Crystal & Symmetry & Case & Theory & d$_{min}$(Zr–S), q = +1 [Å] & Zr off-site displacement, q = +1 [Å] & d$_{min}$(Zr–S), q = -1 [Å] & Zr off-site displacement, q = -1 [Å] \\
\hline
stibnite antimony sulfide & #62 & $\mathrm{Zr_{Sb}}$ center, on the 4c site with 5 S neighbours at a mean 2.70 Å & hybrid DFT (HSE06) & 2.59 & 0.33 & 2.59 & 0.34 \\